Computed values

Crystal, Case, Functional, Remark, "log10 of the net rate per site in s⁻¹ at 250 °C, ignoring competing reactions", "log10 of the net rate per site in s⁻¹ at 400 °C, ignoring competing reactions", "log10 of the net rate per site in s⁻¹ at 550 °C, ignoring competing reactions"
bare molybdenum(110), "reaction MoO2Cl2 → MoO2Cl* + Cl* at a full inhibitor layer of 1,2,4-triazole (bound by triazole → C2H3N3*; 2.6 per nm²), 1.54 nm² surface unit cell, gas-phase pressure of 10 Pa", transition-state theory on r2SCAN+rVV10, "not checked against measurements; the product can fall back, so it assumes a further step that takes 1 s; with estimated vibrations", -0.3, 1.1, 0.9